{"compound": "SrGaSn", "space_group": "P-6m2", "method": "r2SCAN", "minimum Ga–Sn interatomic distance [angstrom]": 2.63, "minimum Sr–Sn interatomic distance [angstrom]": 3.55}